{"compound": "(110) MgScNi surface", "space_group": "P4/mmm, No. 123", "system": "9.0 Å thick layer", "method": "DFT (PBEsol)", "surface energy [J/m2]": 1.2}
{"compound": "(100) RbAgI₂ surface", "space_group": "I-4m2, No. 119", "system": "4.5 Å thick layer", "method": "DFT (r2SCAN)", "surface energy [J/m2]": 0.2}
{"compound": "(010) Ba₂Cu₃O₅ surface", "space_group": "Immm, No. 71", "system": "7.9 Å thick layer", "method": "r2SCAN+rVV10", "surface energy [J/m2]": 1.0}
{"compound": "(001) Ca₂Ag₃In₂ surface", "space_group": "C2/m, No. 12", "system": "13.1 Å thick layer", "method": "PET-MAD-S 1.6 (machine-learned potential)", "surface energy [J/m2]": 0.9}
{"compound": "(10-10) Sc₂Ni₃Si surface", "space_group": "P6₃/mmc, No. 194", "system": "12.8 Å thick layer", "method": "SOGGA", "remark": "doubtful: it includes the strain energy of another functional's geometry", "surface energy [J/m2]": 2.2}
{"compound": "(100) UCu₂Ge₂ surface", "space_group": "I4/mmm, No. 139", "system": "4.0 Å thick layer", "method": "BEEF-vdW", "remark": "doubtful: it includes the strain energy of another functional's geometry", "surface energy [J/m2]": 1.3}
{"compound": "(100) Mg₂Au₂Ag₃ surface", "space_group": "C2/m, No. 12", "system": "4.4 Å thick layer", "method": "MS0", "remark": "doubtful: it includes the strain energy of another functional's geometry", "surface energy [J/m2]": 1.2}
{"compound": "CoNiCu4", "space_group": "Cm", "system": "(010) surface, 7.4 Å film", "method": "DFT (PBEsol)", "surface energy [J/m2]": 2.2}
{"compound": "(11-20) RbAuTe surface", "space_group": "P6₃/mmc, No. 194", "system": "4.7 Å thick layer", "method": "DFT (PBEsol)", "surface energy [J/m2]": 0.2}
{"compound": "(100) RuCo₂Ni₂ surface", "space_group": "C2/m, No. 12", "system": "10.8 Å thick layer", "method": "SevenNet-0 (machine-learned potential)", "surface energy [J/m2]": 2.0}
{"compound": "NbMnFeAl", "space_group": "F-43m", "system": "(110) surface, 8.3 Å film", "method": "DFT (PBEsol)", "surface energy [J/m2]": 2.6}
{"compound": "(110) HfMoO₄ surface", "space_group": "I4₁/amd, No. 141", "system": "7.0 Å thick layer", "method": "DFT (PBEsol)", "remark": "doubtful: two programs disagree under PBEsol", "surface energy [J/m2]": 1.4}
{"compound": "(110) Cs₂Pt₃Te₄ surface", "space_group": "Fmmm, No. 69", "system": "12.1 Å thick layer", "method": "PET-OMAD-S+D3(BJ) (machine-learned potential)", "surface energy [J/m2]": 0.9}
{"compound": "CoNi4Cu3", "space_group": "P3m1", "system": "(11-20) surface, 3.7 Å film", "method": "DFT (PBEsol)", "surface energy [J/m2]": 2.4}
{"compound": "(010) TlCdSb surface", "space_group": "Pnma, No. 62", "system": "9.9 Å thick layer", "method": "SevenNet-0 (machine-learned potential)", "surface energy [J/m2]": 0.2}
{"compound": "(100) In₆PSb₅ surface", "space_group": "C2, No. 5", "system": "20.4 Å thick layer", "method": "MS-PBEl", "remark": "doubtful: it includes the strain energy of another functional's geometry", "surface energy [J/m2]": 0.4}
{"compound": "(100) ordered In₀.₈Al₀.₂As surface", "space_group": "I-4, No. 82", "system": "19.0 Å thick layer", "method": "MACE-MPA-0+D3(BJ) (machine-learned potential)", "surface energy [J/m2]": 0.9}
{"compound": "(110) Ti₃Zn₂Ga surface", "space_group": "P4/mmm, No. 123", "system": "4.0 Å thick layer", "method": "HISS+SOC", "remark": "doubtful: it includes the strain energy of another functional's geometry", "surface energy [J/m2]": 1.8}
{"compound": "(101) RhIn₂ surface", "space_group": "I4/mcm, No. 140", "system": "8.6 Å thick layer", "method": "hybrid DFT (HSE06)", "remark": "doubtful: it includes the strain energy of another functional's geometry", "surface energy [J/m2]": 0.9}
{"compound": "(001) Na₂Li₂IrO₄ surface", "space_group": "C2/m, No. 12", "system": "18.0 Å thick layer", "method": "MACE-MPA-0 (machine-learned potential)", "surface energy [J/m2]": 0.3}
{"compound": "(010) La₂CuSi₂ surface", "space_group": "C2/m, No. 12", "system": "6.3 Å thick layer", "method": "DFT (r2SCAN)", "surface energy [J/m2]": 1.3}
{"compound": "(110) cubic Mg₂Ge surface", "system": "9.0 Å thick layer", "method": "PET-MAD-S 1.6+D3(BJ) (machine-learned potential)", "surface energy [J/m2]": 1.1}
{"compound": "(10-10) ordered YPt₂In₀.₅Ga₀.₅ surface", "space_group": "P-3m1, No. 164", "system": "11.5 Å thick layer", "method": "optB86b-vdW", "remark": "doubtful: it includes the strain energy of another functional's geometry", "surface energy [J/m2]": 1.8}
{"compound": "(110) Ba₃MgAg₂ surface", "space_group": "P4/mmm, No. 123", "system": "11.4 Å thick layer", "method": "hybrid DFT (HSE06)", "remark": "doubtful: it includes the strain energy of another functional's geometry", "surface energy [J/m2]": 0.4}